Relaxed structures from a DFT study of P on C's site next to interstitial O in SiC (P63mc); 4H polytype, on the quasi-cubic site of C

They can include metastable forms, forms that only their symmetry keeps from distorting, and reference structures, such as a clean host or a free molecule. Many lattices were held, and may come from another functional. Learned potentials proposed many of the starting structures, and made any amorphous part.

A supercell with the defect (79 C, 1 O, 1 P and 80 Si atoms, net moment 1 μB), relaxed in HSE06:
161
Lattice="-6.1558 10.6622 0 7.6948 -2.6655 -10.0772 -12.3116 -5.3311 0" pbc="T T T"
Si -4.612 -2.661 -10.073
Si -6.147 0.001 -10.075
Si 6.135 -0.005 -10.057
Si -10.777 2.664 -10.065
Si -7.67 2.665 -10.064
Si -3.055 5.327 -10.073
Si 0.077 -5.332 -10.002
Si -1.493 -2.625 -10.014
C -6.163 -5.335 -8.178
C -3.074 -5.33 -8.213
C -7.681 -2.66 -8.206
C -4.612 -2.666 -8.188
C 1.545 -2.667 -8.184
C 4.618 -2.669 -8.188
C -9.218 0.012 -8.204
C -6.151 0 -8.187
C -3.078 -0.004 -8.19
C -0.002 -0.007 -8.198
C 3.078 -0.012 -8.201
C -10.774 2.665 -8.184
C -7.686 2.669 -8.185
C -4.616 2.664 -8.186
C -1.554 2.667 -8.205
C 1.54 2.669 -8.183
C -3.068 5.327 -8.181
C -0.003 5.334 -8.199
C -1.53 -2.647 -8.144
C -6.121 5.32 -8.134
Si -4.612 -6.217 -7.561
Si -6.151 -3.555 -7.558
Si -3.075 -3.559 -7.56
Si -7.69 -0.887 -7.561
Si -4.616 -0.893 -7.556
Si 1.537 -0.89 -7.562
Si 4.616 -0.896 -7.555
Si -9.228 1.786 -7.56
Si -6.155 1.776 -7.554
Si -3.09 1.769 -7.564
Si -0.035 1.76 -7.609
Si 3.107 1.762 -7.607
Si -7.69 4.448 -7.558
Si -1.537 4.439 -7.561
Si 1.548 4.477 -7.599
Si -3.075 7.103 -7.555
Si -0.002 7.109 -7.556
Si 0.009 -3.554 -7.541
Si -1.545 -0.883 -7.543
Si -4.599 4.431 -7.53
C -7.699 -6.229 -5.664
C -9.203 -3.576 -5.725
C -6.158 -3.557 -5.664
C -3.087 -3.565 -5.666
C -10.764 -0.852 -5.708
C -7.695 -0.892 -5.666
C -4.624 -0.897 -5.663
C -1.558 -0.897 -5.657
C 1.533 -0.891 -5.663
C -0.063 1.745 -5.725
C -12.318 1.769 -5.664
C -9.235 1.784 -5.672
C -6.172 1.775 -5.662
C -3.108 1.765 -5.671
C -10.782 4.436 -5.662
C -7.701 4.448 -5.664
C -1.545 4.436 -5.663
C -6.156 7.109 -5.651
C -3.082 7.103 -5.66
C -4.616 4.434 -5.643
Si 1.538 2.662 -5.402
Si -0.019 -0.028 -5.052
Si -1.588 2.662 -5.052
Si -6.164 -5.332 -5.035
Si -7.69 -2.665 -5.038
Si -4.62 -2.672 -5.04
Si -1.551 -2.68 -5.041
Si -9.213 0.019 -5.033
Si -6.154 -0.002 -5.037
Si -3.093 -0.007 -5.036
Si 3.082 -0.011 -5.046
Si -10.776 2.659 -5.035
Si -7.703 2.677 -5.039
Si -4.641 2.659 -5.032
Si -9.243 5.325 -5.037
Si -6.16 5.332 -5.036
Si -3.084 5.329 -5.03
Si -0.006 5.328 -5.043
Si -4.617 7.993 -5.034
Si -1.541 7.99 -5.04
P -11.126 -2.893 -3.336
C -9.202 -5.386 -3.154
C -7.657 -2.673 -3.154
C -4.603 -2.675 -3.152
C -0.074 -0.092 -3.156
C -12.337 0.012 -3.153
C -6.138 0.008 -3.153
C -9.144 0.128 -3.164
C -1.728 2.648 -3.161
C -13.844 2.656 -3.154
C -7.695 2.716 -3.152
C -7.719 7.961 -3.153
C -3.094 -0.014 -3.149
C -10.786 2.655 -3.147
C -4.687 2.666 -3.146
C -12.317 5.327 -3.145
C -9.248 5.321 -3.15
C -6.16 5.345 -3.148
C -3.093 5.336 -3.142
C -4.618 7.995 -3.147
Si -7.694 -4.435 -2.512
Si -6.122 -1.769 -2.516
Si -3.079 -1.79 -2.522
Si -12.658 -1.687 -2.461
Si -13.858 0.906 -2.521
Si -10.753 0.871 -2.519
Si -4.621 0.891 -2.522
Si -1.58 0.872 -2.512
Si -7.639 0.959 -2.519
Si -15.367 3.521 -2.523
Si -12.306 3.552 -2.519
Si -9.251 3.552 -2.525
Si -6.181 3.58 -2.519
Si -3.188 3.558 -2.518
Si -10.776 6.214 -2.522
Si -7.712 6.202 -2.524
Si -4.625 6.227 -2.522
Si -6.194 8.821 -2.521
Si -10.788 -4.777 -2.442
O -10.358 -1.905 -2.402
Si -8.793 -1.489 -2.304
C -10.757 -4.456 -0.608
C -12.352 -1.775 -0.609
C -6.112 -1.775 -0.615
C -13.843 0.894 -0.628
C -10.751 0.872 -0.617
C -7.664 0.918 -0.619
C -4.606 0.89 -0.627
C -1.537 0.89 -0.619
C -15.374 3.557 -0.627
C -12.305 3.551 -0.622
C -9.234 3.552 -0.627
C -6.155 3.569 -0.621
C -3.094 3.557 -0.622
C -13.836 6.231 -0.612
C -10.77 6.221 -0.627
C -7.696 6.217 -0.626
C -4.614 6.228 -0.625
C -9.22 8.886 -0.626
C -6.152 8.883 -0.626
C -9.076 -1.715 -0.452
Si -10.725 -2.627 -0.053
Si -6.142 0.003 0
Si -3.076 -0.003 -0.001
Si -16.916 2.672 -0.011
Si -10.769 2.656 -0.006
Si -7.689 2.678 -0.006
Si -4.625 2.662 -0.007
Si -12.305 5.328 -0.001
Si -9.241 5.329 -0.014
Si -6.154 5.339 -0.007
Si -3.073 5.337 -0.012
Si -7.694 7.995 -0.007
